Simulation summary

r2SCAN+rVV10 predicts that WOCl4 adsorbate on a clean NiSi(010) substrate, space group Pnma (No. 62, standard setting), b shortest (not dissociated, surface concentration 0.89E14 cm-2) (remark: the thin slab distorts; the surface is metastable, as it has a lower form; at best metastable, as a reacted form is lower in r2SCAN+rVV10) has a shortest bond from adsorbate W to surface Ni of 2.71 Å, a shortest bond from adsorbate W to surface Si of 2.52 Å, a shortest bond from adsorbate Cl to surface Si of 2.22 Å, a shortest bond from adsorbate Cl to surface Ni of 2.25 Å, a shortest bond from adsorbate O to surface Si of 1.68 Å and a largest change in W-Cl bond length on adsorption of 0.320 Å.